formula & case & theory & result \\
\hline
third reaction intermediate for water-induced, NH$_{3}$-promoted rupture of the Si-N bond in a Si(NHSiH$_{3}$)F$_{2}$-NHSiH$_{3}$ cluster representing silicon nitride, in aqueous solution & 3 further explicit waters, etchant at 1 mol/L, associative path; at this point: adduct & ωB97M-V/SMD//B3LYP-D4 & Si-N Wiberg bond order (bond to the leaving group) 0.34; IAO partial charge of the central Si 1.86 e; intrinsic atomic orbital (IAO) charge of the departing nitrogen -0.94 e; Si-O WBO (newly formed bond) 0.86 \\
second transition state in the aqueous cleavage of the Si-N bond of Si(SiH3)2(NH2)-NHSiH3 (a cluster model of silicon-rich nitride) by water & 3 further explicit waters, in pure water, associative path; at this point: 2 H transfers & ωB97M-V/SMD//B3LYP-D4 & Si-N Wiberg bond order (bond to the leaving group) 0.62; IAO partial charge of the central Si 0.93 e; intrinsic atomic orbital (IAO) charge of the departing nitrogen -0.95 e \\
first transition state in the aqueous cleavage of the Si-N bond of Si(OPO(OH)2)(OH)2-NHSiH3 (a cluster model of nitride in phosphoric acid) by H2PO4⁻ & 3 further explicit waters, etchant at 1 mol/L, associative path; at this point: Si-O forms & ωB97M-V/SMD//B3LYP-D4 & Si-N Wiberg bond order (bond to the leaving group) 0.54; IAO partial charge of the central Si 1.89 e; intrinsic atomic orbital (IAO) charge of the departing nitrogen -0.96 e; WBI of the forming Si–O bond 0.15 \\
the intermediate in the aqueous cleavage of the Si-N bond of Si(CH2SiH3)(OH)2-NHSiH3 (a cluster model of SiCN) by two HF & 3 further explicit waters, etchant at 1 mol/L, its parts already together, associative path; at this point: adduct & ωB97M-V/SMD//B3LYP-D4 & Si-N Wiberg bond order (bond to the leaving group) 0.35; IAO partial charge of the central Si 1.79 e; intrinsic atomic orbital (IAO) charge of the departing nitrogen -0.94 e; Si-F WBO (newly formed bond) 0.51 \\
second intermediate for Si-N bond breaking in Si3N4 wet etching by aqueous HF (cluster model Si(NH$_{2}$)$_{2}$(OH)-NHSiH$_{3}$) & 2 further explicit waters, etchant at 1 mol/L, associative path; at this point: adduct & ωB97M-V/SMD//B3LYP-D4 & Si-N Wiberg bond order (bond to the leaving group) 0.77; IAO partial charge of the central Si 1.79 e; intrinsic atomic orbital (IAO) charge of the departing nitrogen -1.18 e \\
first intermediate (IM1) in the aqueous reaction of the H$_{2}$PO$_{4}$⁻ ion with Si(NH$_{2}$)$_{2}$F-N(SiH$_{3}$)$_{2}$ (silicon nitride cluster model, Si-N cleavage) & 3 further explicit waters, etchant at 1 mol/L, associative path; at this point: adduct & ωB97M-V/SMD//B3LYP-D4 & Si-N Wiberg bond order (bond to the leaving group) 0.73; IAO partial charge of the central Si 1.81 e; intrinsic atomic orbital (IAO) charge of the departing nitrogen -1.32 e; Si-O WBO (newly formed bond) 0.51 \\
seventh transition state in the aqueous cleavage of the Si-N bond of SiF2-NH in the ring SiF2NH(SiH2NH)3 (a cluster model of silicon nitride) by water (helped by H3PO4) & 3 further explicit waters, etchant at 1 mol/L, associative path; at this point: Si-O breaks & ωB97M-V/SMD//B3LYP-D4 & Si-N Wiberg bond order (bond to the leaving group) 0.56; IAO partial charge of the central Si 1.91 e; intrinsic atomic orbital (IAO) charge of the departing nitrogen -0.96 e \\